First-principles data

* Pd4Au3Al (space group I4/mmm), (100) surface, 10.2 Å film: GGA-PBEsol workfunction 5.16 eV
* MoTaV (space group P4/nmm, tetragonal), (100) face, 6.2 Å film: r²SCAN workfunction 3.84 eV
* SnSi3CGe3 (space group Amm2), (010) surface, 16.5 Å film: GGA-PBEsol workfunction 4.62 eV
* Ru₆TaTi₅ (space group Immm, orthorhombic), (001) face, 6.5 Å film: HISS workfunction 4.57 eV
* PdSbSr (space group P6̄m2, hexagonal), (112̄0) face, 11.3 Å film: r²SCAN workfunction 3.90 eV
* TiTe4, (110) film, about 14 Å thick, with Se for the outermost Te: vdW-DF2 workfunction 4.96 eV
* AuCuIn, (001)-cut slab, about 14 Å thick (on the ordered crystal's own axes): r²SCAN workfunction 4.28 eV
* In₂LaPd₄ (space group I4/mmm, tetragonal), (101) face, 13.1 Å film: r2SCAN+SOC workfunction 4.41 eV
* TaNbPd (space group P4/nmm), (100) surface, 6.5 Å film: SCAN+rVV10 workfunction 3.98 eV
* As₂BaLaNi₂ (space group P3̄m1, trigonal), (112̄0) face, 6.2 Å film: HSEsol workfunction 3.42 eV
* InPt₂Sc (space group P4/mmm, tetragonal), (110) face, 21.9 Å film: SCAN+rVV10 workfunction 4.44 eV
* Zr2In (space group P63/mmc), (11-20) surface, 10.0 Å film: r2SCAN+rVV10+SOC workfunction 4.22 eV
* BaAuGa2, (001) film, about 14 Å thick (on the ordered crystal's own axes), with Cd for the outermost Ga: GGA-PBEsol workfunction 3.51 eV
* HfPo (space group Fm-3m), (001) surface, 11.9 Å film: GAM workfunction 3.48 eV
* AgLaYZn (space group P4mm, tetragonal), (110) face, 5.1 Å film: WC workfunction 2.29 eV
* Mn₂NbZr (space group P4/mmm, tetragonal), (110) face, 4.3 Å film: PBEsol+SOC workfunction 4.09 eV